Simulation summary

1. LiCr2F6 (C2/c): r²SCAN largest site-resolved magnetic moment 3.12 μ_B, μ$_{0M}$ 0.82 T, E(lowest non-FM order) − E(FM) 2.9 meV per magnetic atom
2. Mn$_6$NiCa$_3$O$_{16}$ (Cm): r²SCAN largest site-resolved magnetic moment 2.51 μ_B, μ$_{0M}$ 0.00 T, E(lowest non-FM order) − E(FM) -28 meV per magnetic atom
3. Mn$_2$Ca$_5$O$_8$ (Immm): r2SCAN+U largest site-resolved magnetic moment 4.34 μ_B, μ$_{0M}$ 0.00 T, E(lowest non-FM order) − E(FM) -1 meV per magnetic atom
4. Zn$_9$ZrLa$_2$ (R3m): r²SCAN (remark: the magnetic order is undecided) largest site-resolved magnetic moment 0.80 μ_B, μ$_{0M}$ 0.00 T, abs(P(E$_F$)) 0.0 %, E(lowest non-FM order) − E(FM) 0.0 meV per magnetic atom